Simulation summary

With HSE06, we obtain for CrFe4Rh [F-43m] a DOS within ~0.4 eV of E$_{F}$ of 0.452 states/eV per atom, a spin polarization around the Fermi energy of -44.39 % and a maximum spin magnetic moment on a single atom of 2.949 μ_B. With r2SCAN, we obtain for a neutral Si interstitial in Ca2Pd4Ge3Si [P-4m2] (30-atom cell) a DOS within ~0.4 eV of E$_{F}$ of 0.421 states/eV per atom. With r2SCAN, we obtain for orthorhombic Ge$_{7}$C [Pmm2, orthorhombic] a DOS within ~0.4 eV of E$_{F}$ of 0.059 states/eV per atom. With r²SCAN+SOC, we obtain for an Al-on-As substitution ($\mathrm{Al_{As}}$) in cubic Cu$_{3}$AsS$_{4}$ [P$\bar{4}$3m, cubic] (1-in-4 replacement) a DOS within ~0.4 eV of E$_{F}$ of 0.424 states/eV per atom. Calculations on tetragonal YAlSn$_{2}$ [P4/mmm, tetragonal] with LDA yield a DOS within ~0.4 eV of E$_{F}$ of 0.444 states/eV per atom. With rev-vdW-DF2, we obtain for AgCuZnGeTe4 [I-4] a DOS within ~0.4 eV of E$_{F}$ of 0.217 states/eV per atom. Calculations on a neutral Ta-on-V antisite in VHfTaC3 [P3m1] (24-atom cell) with PBEsol yield a DOS within ~0.4 eV of E$_{F}$ of 0.324 states/eV per atom. With HSE06, we obtain for rhombohedral Hf$_{3}$Ti$_{4}$TaN$_{8}$ [R$\bar{3}$m, rhombohedral] a DOS within ~0.4 eV of E$_{F}$ of 0.323 states/eV per atom.